Computed values

With r2SCAN+U, with Eu²⁺ and U = 5 eV, we obtain for KEu2InS4 (I-42m) a position of the lowest unoccupied 4f level (r2SCAN+U) of 10.5 eV and a position of the highest occupied 4f level (r2SCAN+U) of 0.3 eV.